Q: What does r2SCAN+rVV10 give for the reaction I* + H* → HI(g) (recombinative desorption) at two top atoms that face each other across a trough (Si-I and Ge-H) on Si(110) surface with its remaining dangling bonds terminated by H (periodic surface cell, 1.25 nm²) (remark: this method missed its lab check on barriers; no saddle was found)?
A: The activation energy is 2.89 eV.

Q: What does r2SCAN+rVV10 give for a loss peak (mostly the umbrella of CH3 bonded to C) in the infrared difference spectrum (after less before, reacting groups only, field normal to the surface, 20 cm-1 line width) of the step O-H* + O-SiH2(NHtBu)* → (O)2SiH2* + tBuNH2 (earlier: SiH2(NHtBu)2 binds at O-H and loses NHtBu as tBuNH2) on amorphous InGaZnO4 surface model (OH coverage = 6.9 nm⁻²) (supercell cross-section 1.2 nm²) (remark: not checked against measurements; one small patch, and a learned potential made the glass; the product may have lower forms)?
A: The IR intensity loss per cell (equivalent single line of the same peak height) is 10 km/mol.